Computed values

* hexagonal TiMoN$_2$ (P$\bar{6}$m2): PET-MAD-S 1.6 (machine-learned potential) bulk modulus 237 GPa
* cubic ordered Si$_{0.5}$Sn$_{0.5}$ (Fm$\bar{3}$m): CHGNet 0.3.0 (machine-learned potential) bulk modulus 32 GPa
* B1 YBi: CHGNet 0.3.0 (machine-learned potential) bulk modulus 47 GPa
* tetragonal Ti$_2$CN (P4/mmm), using the Zr$_2$CN cell parameters: GGA-PBE bulk modulus 76 GPa
* ZrSiO4 (Cmmm): SevenNet-l3i5 (machine-learned potential) bulk modulus 247 GPa [lab value: ZrSiO4 (zircon, I41/amd): bulk modulus 223.9 GPa (298 K, adiabatic)]
* orthorhombic Mg$_3$Se$_2$S (Imm2): PET-OMAD-S (machine-learned potential) bulk modulus 49 GPa
* rhombohedral MgCdScGa$_3$O$_8$ (R3m): SevenNet-l3i5 (machine-learned potential) bulk modulus 151 GPa
* Li2HgSn (F-43m): GGA-PBEsol bulk modulus 44 GPa
* trigonal ordered InSe$_{0.75}$S$_{0.25}$ (P3m1): r²SCAN+D3(BJ) bulk modulus 28 GPa
* Fe3Co2Ni (P2/m): MEAM (force field) bulk modulus 203 GPa
* rhombohedral LuFeCrO$_4$ (R3m): CHGNet 0.3.0 (machine-learned potential) bulk modulus 126 GPa
* PdPtNi6 (P4/mmm): PET-OMat-S (machine-learned potential) bulk modulus 197 GPa
* rhombohedral ordered GaTe$_{0.5}$Se$_{0.5}$ (R3m): rVV10 bulk modulus 29 GPa
* MgGeN2 (P3m1): PET-OMAD-S (machine-learned potential) bulk modulus 136 GPa
* orthorhombic FeS$_2$ (Pnnm), using the FeSe$_2$ cell parameters: GGA-PBE bulk modulus 43 GPa [lab value: unstrained FeS2 (marcasite, Pnnm): bulk modulus 146.5 GPa (298 K, DAC XRD compression)]
* elpasolite K$_2$LiScF$_6$, 6 GPa: GGA-PBE bulk modulus 73 GPa